Simulation summary

(110) Ga1 S8 Ti2 V2 surface in Imm2, t_film = 9.7 Å by HISS (remark: doubtful) → computed VBM–CBM gap 1.27 eV
Rh2 Si1 Ti1 in I4/mmm by HSE06 hybrid DFT → computed VBM–CBM gap 0.00 eV
Au4 Sn1 Y1 in P4/mmm by GGA-PBEsol (remark: without LO-TO splitting) → highest phonon wavenumber at q = 0 (without LO–TO splitting) 178 cm⁻¹
Ca2 O1 S1 in Pmmn by MACE-MPA-0 (machine-learned potential) → V/N 19.3 Å^3/atom
AgHS in Aem2, sheet, 2 layers by HSE06+D3 → energy of cleavage 0.36 J/m^2
(010) Ca2 Mn2 N1 P2 surface in C2/m, t_film = 3.7 Å by HSE06 hybrid DFT → computed VBM–CBM gap 0.00 eV
Bi1 N1 O4 in Aem2, 2D sheet, 1L nanosheet by r2SCAN+D3(BJ) → computed VBM–CBM gap 3.46 eV
Zr5Ru in C2/m, (100) surface, 5.1 Å film by GGA-PBEsol → density of electronic states g(E) within roughly 0.2 eV on either side of the Fermi level 1.357 states/eV per atom
(100) Sn1 Y2 Zn1 surface in P21/m, t_film = 11.2 Å by HSE06 hybrid DFT → computed VBM–CBM gap 0.00 eV
Al4 Cu1 Ir1 Ni2 in Pmm2, neutral Ni monovacancy (VNi) (site 2 of 4), supercell size: 32 atoms by r2SCAN meta-GGA → average displacement of first-nearest-neighbor atoms away from the defect site -0.063 Å, largest displacement of a host atom 0.078 Å
(100) Al2 Sm1 Zn2 surface in I4/mmm, t_film = 4.1 Å by r2SCAN meta-GGA (remark: not the ground state) → computed VBM–CBM gap 0.00 eV
Ba2 Pt1 Zn2 in C2/m, substitutional Ni on the Pt site (NiPt), 1/6 substitution by PET-OMat-S (machine-learned potential) → substitutional energy 1.70 eV
(111) L12-ordered AgCu3 surface, t_film = 4.3 Å by WC → density of electronic states g(E) within roughly 0.2 eV on either side of the Fermi level 0.303 states/eV per atom
S2 Se8 Sn4 Zr1 in P3m1, substitutional P on the Se site (PSe) (site 5 of 8), 1/24 substitution by rVV10 (remark: doubtful) → total spin moment m_s of the cell 0.352 Bohr magnetons, largest atomic spin magnetic moment 0.059 Bohr magnetons
Hg3STe2 in Cmc21, (010) surface, 7.7 Å film by HSE06 hybrid DFT → E_vac − E_CBM 4.15 eV
Fe1 Ga2 Mg1 Ru4 in P4/mmm, neutral Mg-on-Ga antisite (MgGa) (14-fold site), relative to the pure elements, supercell of 32 atoms by optPBE-vdW (remark: not the ground state; doubtful: it includes the strain energy of another functional's geometry) → formation enthalpy 1.19 eV
Hg2SeTe in P3m1 by Stillinger-Weber (force field) → V/N 30.8 Å^3/atom
Mo2S2SeTe, As substituting for S (site 2 of 2) in a sheet, 25% As by r2SCAN meta-GGA → vertical height h between the lowest and highest atoms 3.624 Å, doped-site bond distance d_avg, averaged over the 3 nearest neighbours 2.501 Å, per-atom area change ΔA/A_0 3.163 %
Ga1 S1 in R-3m, substitutional Ru on the Ga site (RuGa), 1/14 substitution by TASK → total spin moment m_s of the cell 1 Bohr magnetons, largest atomic spin magnetic moment 0.686 Bohr magnetons
Cd3Zn3SeTe5 in P1, In substituting for Cd (site 2 of 3), 1 in 6 by HSE06 hybrid DFT (remark: doubtful: it includes the strain energy of another functional's geometry) → substitutional energy 1.25 eV
Fe2Co3Pd3 in P3m1, (11-20) surface, 6.6 Å film by GGA-PBEsol → magnetization M 1.51 μB/atom
Sc4TiO4Se4 in C2/m, (100) surface, 6.6 Å film by HSE06 hybrid DFT (remark: doubtful: it includes the strain energy of another functional's geometry) → E_surf 0.92 J/m^2
As1 Ga4 P2 Sb1 in Pm by MACE-MPA-0 (machine-learned potential) → formation energy -0.32 eV per atom
Cu3V2O8 in P21/c, F substituting for O (site 1 of 4), 1 in 16 by r2SCAN meta-GGA (remark: not the ground state; doubtful: two programs disagree under PBEsol) → total spin moment m_s of the cell 5 Bohr magnetons
wurtzite BP, substitutional Sn on the B site (SnB), 6.25% Sn substitution by WC → computed maximum gap around the Fermi energy 0.675 eV, computed energy gap between occupied and unoccupied states 0.000 eV; vs experiment: undoped BP (adamantine, F-43m): band gap = 2.0 eV (300 K)
Bi2Sb4SeTe8, neutral Se-on-Sb antisite (site 3 of 4) in a sheet, 30-atom cell by DFT-LDA (remark: doubtful) → work function 5.15 eV
W2SeTe3 in Pmc21, sheet, 2 layers by r2SCAN+rVV10 (remark: doubtful) → ionization energy 4.57 eV
Ge2 La1 Zn1 in Cmcm by HSE06 hybrid DFT (remark: doubtful: it includes the strain energy of another functional's geometry) → formation energy -0.58 eV per atom
Cr1 P1 S3 Te1 in C2/m by rVV10 → V/N 23.6 Å^3/atom
As1 Hf2 S7 Ti1 Zr1 in P1, small pair separation by r2SCAN+D3(BJ) (remark: doubtful) → energy change ΔE on forming the pair from isolated defects -1.629 eV
(100) Cd1 Cs2 Ge1 Te4 surface in I-42m, t_film = 4.5 Å by HISS+SOC → computed VBM–CBM gap 2.34 eV
Au4 Sc1 in I4/m by GGA-PBEsol → density of electronic states g(E) within roughly 0.4 eV on either side of the Fermi level 0.262 states/eV per atom, arithmetic mean of the Voigt and Reuss shear moduli 51.50 GPa, Hill-averaged Young's modulus 139.2 GPa, second-order elastic constant C11 204.4 GPa, second-order elastic constant C12 128.4 GPa, second-order elastic constant C13 135.5 GPa